First-principles data

## antimony sulfochloride in Pna2$_{1}$
r2SCAN+D4 with independent particles and r2SCAN+D4's gap, at long wavelengths results
zero-frequency birefringence at the independent-particle level: 0.377
static refractive index in the independent-particle approximation: 2.73

## Ag1 As1 Mo1 O6 in Pbca
r2SCAN with independent particles and HSE06's gap, at long wavelengths results
zero-frequency birefringence at the independent-particle level: 0.169
static refractive index in the independent-particle approximation: 2.09

## cubic cesium trichlorostannate in Pm$\bar{3}$m
r2SCAN+rVV10 with independent particles and HSE06's gap, at long wavelengths results
zero-frequency birefringence at the independent-particle level: 0.000
static refractive index in the independent-particle approximation: 2.25

## wurtzite ZnO in P63mc
r2SCAN+rVV10 with independent particles and HSE06's gap, at long wavelengths results
zero-frequency birefringence at the independent-particle level: 0.010
static refractive index in the independent-particle approximation: 1.95
expt.: size of the birefringence 0.016 (hexagonal, at 589 nm), refractive index 2.029 (at 589 nm)

## tin niobate in R3
r2SCAN with independent particles and HSE06's gap, at long wavelengths results
zero-frequency birefringence at the independent-particle level: 0.055
static refractive index in the independent-particle approximation: 2.29

## Rb2 Te2 in Pbam
r2SCAN+rVV10 with independent particles and HSE06's gap, at long wavelengths results
zero-frequency birefringence at the independent-particle level: 0.659
static refractive index in the independent-particle approximation: 2.38

## Al3 Ca2 O6 in I$\bar{4}$3m
r2SCAN with independent particles and HSE06's gap, at long wavelengths results
zero-frequency birefringence at the independent-particle level: 0.000
static refractive index in the independent-particle approximation: 1.94

## Li1 Mo1 Nb1 O6 in Pc
r2SCAN with independent particles and HSE06's gap, at long wavelengths results
zero-frequency birefringence at the independent-particle level: 0.121
static refractive index in the independent-particle approximation: 2.27

## Ga3 Rb1 in I$\bar{4}$m2
r2SCAN with independent particles and r2SCAN's gap, at long wavelengths results
zero-frequency birefringence at the independent-particle level: 0.698
static refractive index in the independent-particle approximation: 5.17

## carbon nitride in Cmcm
r2SCAN+rVV10 with independent particles and HSE06's gap, at long wavelengths results
zero-frequency birefringence at the independent-particle level: 0.804
static refractive index in the independent-particle approximation: 2.14

## diboron trisulfide in R$\bar{3}$c
r2SCAN with independent particles and HSE06's gap, at long wavelengths results
zero-frequency birefringence at the independent-particle level: 0.759
static refractive index in the independent-particle approximation: 2.32